Calculated properties

crystal  space group  case  functional  result
VNb2C2  #12  -  phonons alone in r2SCAN, at 300 K  electron MFP at 300 K (r²SCAN, incl. SOC correction if any) 6.0 nm; phonon contribution to the electrical resistivity at 300 K at the r2SCAN level, with any spin-orbit coupling (SOC) correction included 26.31 μΩ·cm
NiV2O6 (nickel(II) metavanadate)  #15  (110)-oriented surface  r2SCAN+U  ionization potential (IP) 8.63 eV
BaSb2O6 (barium metaantimonate)  #162  -  PBE0  magnetic moment 0.00 Bohr magnetons per atom
Al3CuMn2  #65  nonmagnetic calculation  DFT-r2SCAN  heat of formation -0.06 eV per atom